compound  system  method  remark  result
N on O's site with added F near the interface of amorphous SiO2 on amorphous InGaZnO4 (model 2)  3.5 Å into the amorphous InGaZnO4 from interface 1  r²SCAN  one site in one model; a metastable level in HSE06; the glass itself may hold the carrier; includes a wider rearrangement of the stack; the same calculation in HSE06 missed its lab check  E_t − E_v (-1/-2), a-InGaZnO4 0.62 eV
single oxygen vacancy flanked by 2 N that substitute for 2 O, near the interface of amorphous Al2O3 on amorphous InGaZnO4  distance from interface 1 into the amorphous Al2O3: 0.6 Å  HSE06  one site in one model; a metastable level; includes a wider rearrangement of the stack; this method missed its lab check  E_t − E_v (+3/+2), a-InGaZnO4 1.21 eV; E_t − E_v (+2/+1), a-InGaZnO4 1.80 eV; E_t − E_v (+1/0), a-InGaZnO4 1.68 eV